Computed values

At the PBE+D3(BJ) level, ZrSn3S8 (space group #164) shows a me* of 0.65 m₀.
At the PBE+D3(BJ) level, GaAlSb2 (space group #8) shows a me* of 0.05 m₀.
According to mBJ, Hg2Mg3Zn3S4Se4 (space group #1) has a me* of 0.25 m₀.
At the DFT-PBE level, SnSiO4 (space group #5) shows a me* of 0.57 m₀.
According to optB88-vdW, HfTiN2BrCl (space group #6) (remark: doubtful) has a me* of 0.54 m₀.
At the PBE+D3 level, CaSbAsO6 (space group #149) shows a me* of 0.40 m₀.
At the DFT-PBEsol level, HfZrTiGeO8 (space group #16) (remark: doubtful) shows a me* of 2.38 m₀.
According to DFT (LDA), Na2TaNbO6 (space group #146) has a me* of 2.73 m₀.
According to DFT (LDA), ScAl2InO6 (space group #8) has a me* of 0.46 m₀.
At the r²SCAN+rVV10 level, LiSbTe2 (space group #164) shows a me* of 0.15 m₀.
According to DFT (LDA), Sn2Si7Ge (space group #8) has a me* of 0.27 m₀.
According to DFT-PBEsol, BaSrTiSnO6 (space group #47) has a me* of 0.40 m₀.
According to DFT (LDA), tetragonal gamma-LiAlO2 has a me* of 0.48 m₀.
At the DFT-PBEsol level, Hf3Si3N8 (space group #146) shows a me* of 0.99 m₀.
According to PBEsol+D3, Ba4SeS3 (space group #221) has a me* of 0.39 m₀.
According to DFT-PBEsol, YGaIn4N6 (space group #164) has a me* of 0.10 m₀.
At the optB88-vdW level, Cs2TiBrCl5 (space group I4mm) (remark: doubtful) shows a me* of 2.74 m₀.
At the PBE+rVV10L level, Cd4MgZn3Te8 (space group #119) shows a me* of 0.08 m₀.
At the DFT-PBEsol level, InAlO3 (space group #12) shows a me* of 0.28 m₀.
In the lab, InP (F-43m) shows an electron mass of 0.08 m_e (300 K). At the DFT-PBEsol level, cubic InP (space group #216) shows a me* of 0.05 m₀.
At the DFT-PBEsol level, a freestanding sheet of SnPtS4 shows a me* of 0.52 m₀.
According to rSCAN, a sheet of Hf2TiS6 (space group C2/m) (1 layer) has a me* of 0.55 m₀.
According to DFT-PBE, CsAlS2 (space group #227) has a me* of 0.30 m₀.
At the DFT (LDA) level, InGa2Se3 (space group #8) shows a me* of 0.08 m₀.
At the DFT (r2SCAN) level, GeSn3Si2N8 (space group #6) shows a me* of 0.26 m₀.
At the non-SCC DFTB+LJ (tight binding) level, r-BN (space group R3m) shows a me* of 0.81 m₀.
According to PBE+D3(BJ), a freestanding sheet of ScSbSeTe2 (space group #160) (1L) (remark: doubtful) has a me* of 0.58 m₀.
According to DFT (LDA), TiSiO4 (space group #3) (remark: doubtful) has a me* of 6.00 m₀.
Experimentally, GaSe (phase not stated) has an electron mass of 0.3 m_e (along c, direct-gap conduction band minimum). At the rev-vdW-DF2 level, δ-GaSe (space group P63mc) shows a me* of 0.10 m₀.
According to DFT-PBE, MgCdPb2O4 (space group I4mm) has a me* of 0.31 m₀.
According to DFT-PBEsol, Mg2In3AlO8 (space group R-3m) has a me* of 0.27 m₀.
According to DFT-PBE, Cs3OI (space group #194) has a me* of 0.34 m₀.